DFT results

r²SCAN gives a neutral missing aluminum atom (V$_{\mathrm{Al}}$) (site 3 of 5) in InAl$_{7}$N$_{8}$ (Cm) (32 atoms per supercell) an average displacement of first-nearest-neighbor atoms away from the defect site of 0.241 angstrom and a largest atomic shift in the host crystal of 0.279 angstrom.

LAK gives HfTiAsP (P$\bar{6}$m2) a mean density of states in a window of roughly ±0.4 eV centred on E$_{F}$ of 0.328 states/eV per atom.

GGA-PBEsol gives a neutral gallium-on-palladium antisite defect (Ga$_{\mathrm{Pd}}$) in RuPdGa$_{2}$ (Fm$\bar{3}$m) (32-atom cell, μ$_{i}$ = μ$_{i}$(pure element)) an energy of formation of 2.5 eV.

GGA-PBEsol predicts that a magnesium atom occupying a chromium lattice site (Mg$_{\mathrm{Cr}}$) (4-fold site) in Ca$_{2}$Cr$_{2}$O$_{5}$ (Cm) (1 in every 8 substituted) (remark: not the ground state; doubtful: it relaxed to a cell whose proportions differ from the given one's by over 8%) has a mean density of states in a window of roughly ±0.4 eV centred on E$_{F}$ of 0.319 states/eV per atom, a degree of spin polarisation around E$_{F}$ of 98.97 %, a net spin magnetization integrated over the cell of 20 Bohr magnetons and a maximum spin magnetic moment on a single atom of 2.336 Bohr magnetons.

SCAN+rVV10 predicts that an atomically thin sheet of VSe$_{2}$ (P$\bar{6}$m2) (layer count 2) has an ionization energy of 5.6 eV.

HSE gives a neutral interstitial helium atom (He$_{\mathrm{i}}$) in Y$_{3}$Si$_{2}$ (P4/mbm) (yttrium-rich, 30 atoms/cell) (remark: doubtful: it includes the strain energy of another functional's geometry) an energy of formation of 1.9 eV.

r²SCAN predicts that a (110)-oriented RbAlS$_{2}$ surface (Ama2) (10.5 Å slab) has a surface energy σ of 0.6 J/m^2.

r²SCAN gives a (10$\bar{1}$1)-oriented Y$_{2}$Se$_{3}$ surface (R$\bar{3}$c) (8.8 Å slab) a surface energy σ of 0.3 J/m^2.

GGA-PBEsol gives a (100)-oriented Zr$_{4}$CoNi surface (I422) (9.5 Å slab) a mean density of states in a window of roughly ±0.2 eV centred on E$_{F}$ of 1.273 states/eV per atom.

optB88-vdW gives a (110)-oriented RhPt$_{2}$Al$_{3}$ surface (P4/mmm) (10.3 Å slab) (remark: doubtful: it includes the strain energy of another functional's geometry) a surface energy σ of 1.4 J/m^2.

GGA-PBEsol predicts that a (10$\bar{1}$0)-oriented NbNi$_{2}$Al surface (P6$_{3}$/mmc) (10.4 Å slab) has an electron work function of 4.2 eV.

PET-OMat-S (machine-learned potential) predicts that a neutral missing indium atom (V$_{\mathrm{In}}$) (site 1 of 2) in MgTiCu$_{4}$In$_{2}$ (P4/mmm) (32-atom cell, μ$_{i}$ = μ$_{i}$(pure element)) has an energy of formation of 1.4 eV.